DFT results

Q: What does r2SCAN+rVV10 give for the reaction B-C + CH3OH → B-OCH3 + H-C of one molecule with one B-C bond in amorphous Si28B24N54C8H10 cell representing SiBCN with 8 at.% H (at one 1.6 Å bond picked as typical, with the attacked B bonded to 2 N and 1 C, and the leaving C to 4 B at angles of 108°, 118° and 119° to the bond, with the molecule beside it, before it reacts) (remark: the glass is a bond-switching model)?
A: The distance from the attacked B to the leaving C is 1.60 Å, the distance from the attacked B to the molecule's O is 5.67 Å, the distance from the molecule's O to the transferred H is 0.98 Å and the distance from the leaving C to the transferred H is 5.77 Å.